Computed values

| Crystal | Symmetry | Method | G [GPa] | Young's modulus of elasticity [GPa] |
|---|---|---|---|---|
| SrCu₉Si₄ | I4/mcm | DFT-r2SCAN | 77 | 195 |